| formula | case | theory | remark | result |
|---|---|---|---|---|
| H-terminated Si(001)-(2×1) | reaction Cl(g) + H* → HCl(g) (abstraction by a radical) at a surface Ge atom next to Ge, 2.36 nm² simulation cell | rev-vdW-DF2//r2SCAN+rVV10 | not checked against measurements | overall reaction energy, from separated reactants to separated products -1.46 eV; ΔE_rxn from the separated reactants to the adsorbed products, prior to desorption -1.68 eV; desorption energy of the gaseous product 0.22 eV |
| scission of surface-bound CH2CCH into surface-bound CH2C and CH on Ir(111) | - | r2SCAN+rVV10//rev-vdW-DF2 | not checked against measurements | reaction energy with each species adsorbed separately -0.77 eV |